compound & system & theory & remark & result \\
\hline
Si dangling bond (backed by three O) with added SH near the interface of SiO2 on Si0.75Ge0.25(001) strained to Si & in the amorphous SiO$_2$, 3.6 Å away from interface 2 & HSE & one site in one model; the site was built around H, so may be tight; a lower structure may be missing; its depth differs with its charge; not checked against measurements & binding energy (positive if bound) relative to a free SH radical (charge 0 before and after) 3.99 eV; binding energy (positive if bound) relative to a free SH radical (Fermi level at the VBM of Si0.75Ge0.25) 3.99 eV; binding energy (positive if bound) relative to a free SH radical (Fermi level at mid-gap of Si0.75Ge0.25) 3.99 eV; binding energy (positive if bound) relative to a free SH radical (Fermi level at the CBM of Si0.75Ge0.25) 3.99 eV \\
a Si dangling bond (backed by three Si) with added SH near the interface of HfO2 on Si(001) & 0.7 Å into the Si from interface 2, the lower (001) face of Si against HfO2 & HSE & one site in one model; the site was built around H, so may be tight; a lower structure may be missing; the passivant also bonds to other atoms; a nearby site is lower; a lower state of another sort isn't counted; its depth differs with its charge; not checked against measurements & binding energy (positive if bound) relative to a free SH radical (charge 0 before and after) 3.59 eV; binding energy (positive if bound) relative to a free SH radical (Fermi level at the VBM of Si) 3.59 eV; binding energy (positive if bound) relative to a free SH radical (Fermi level at mid-gap of Si) 3.08 eV; binding energy (positive if bound) relative to a free SH radical (Fermi level at the CBM of Si) 2.52 eV \\